Simulation summary

surface step CHCHCHCHCC* + O* → CCHCHCHCC* + OH* on the (100) face of rhodium
functional: optB88-vdW//rev-vdW-DF2
remark: the same calculation in rev-vdW-DF2 missed its lab check
activation barrier from the separately adsorbed reactants: 0.93 eV

the reaction ZrBr4* + AlH2* → AlH2Br* + ZrBr3* on Al-terminated D023-ZrAl3(110)
functional: rev-vdW-DF2
remark: this method missed its lab check
activation barrier from the separately adsorbed reactants: 0.42 eV

surface step WO2(C2H5)Cl* + H* → WO2Cl* + C2H6* on the (110) face of tungsten
functional: rev-vdW-DF2
remark: this method missed its lab check
activation barrier from the separately adsorbed reactants: 1.54 eV

reaction Ru(acac)2(CO)2* + H* → Ru(acac)(CO)2* + Hacac* on Ru(10-15), Hacac: acetylacetone (enol), acac: acetylacetonate
functional: r²SCAN+rVV10//rev-vdW-DF2
remark: the same calculation in rev-vdW-DF2 missed its lab check; a lower path, on which other bonds change too, may exist; the barrier may be far too high, as the path may not begin at the reactant's lowest pose; only an estimate, as no saddle converged
activation barrier from the separately adsorbed reactants: 0.76 eV

the reaction HCOOH* + Br* → HCOO* + HBr* on Mo(111)
functional: RPBE//rev-vdW-DF2
remark: the path's real top is probably higher; only an estimate, as no saddle converged
activation barrier from the separately adsorbed reactants: 1.47 eV

the reaction H2* + I* → HI* + H* on Si-terminated ZrSi2(021) (axes c < a < b)
functional: RPBE//rev-vdW-DF2
activation barrier from the separately adsorbed reactants: 1.37 eV

reaction of adsorbed Si2H6 with adsorbed I to form adsorbed SiH3SiH2 and HI on the Si-terminated (210) surface of HfSi (lattice constants b < c < a)
functional: rev-vdW-DF2
remark: this method missed its lab check; an adsorbate has partly split; the barrier may be too low, as DFT didn't follow the whole path; the barrier may be far too high, as the path may not begin at the reactant's lowest pose
activation barrier from the separately adsorbed reactants: 1.79 eV

the reaction CH3C* + O* → CH2C* + OH* on Ir(100)
functional: RPBE//rev-vdW-DF2
activation barrier from the separately adsorbed reactants: 0.98 eV

Al(C2H5)3F* + RuF4* → Al(C2H5)2F* + Ru(C2H5)F4* step on the (110) surface of RuAl with mixed Al/Ru termination
functional: rev-vdW-DF2
remark: this method missed its lab check; a bond is so stretched that an adsorbate may be little more than its pieces; the barrier may be far too high, as the path may not begin at the reactant's lowest pose; the path's real top is probably higher; only an estimate, as no saddle converged; further bonds break past the saddle
activation barrier from the separately adsorbed reactants: 1.87 eV